First-principles data

When Sc$_3$Ni$_2$Hg in P4/mmm is calculated with DFT-PBEsol, the second-order elastic constant C$_{33}$ is 142.7 GPa, the second-order elastic constant C$_{44}$ is 53.96 GPa, the ν$_H$ is 0.314, the longitudinal wave speed c$_L$ in a polycrystal is 4.755 km/s, the polycrystalline transverse sound velocity is 2.476 km/s and the θ$_D$ from elastic constants is 320.5 K.

When CaBeAsH in P3m1 (at the lattice parameters of CaBePH) is calculated with PBEsol+D3(BJ), the CBM effective mass is 0.68 m_0.

When MnNi$_2$In$_3$ in P4/mmm (under 6 GPa) is calculated with DFT-PBEsol, the D(E) averaged from about 0.4 eV below to about 0.4 eV above E$_F$ is 0.528 states/eV per atom and the max. atomic spin moment m$_s$ is 3.025 Bohr magnetons.

We ran DFT (LDA) on BaPtIrSi$_2$ in I-4m2 and found that its D(E) averaged from about 0.2 eV below to about 0.2 eV above E$_F$ is 0.426 states/eV per atom.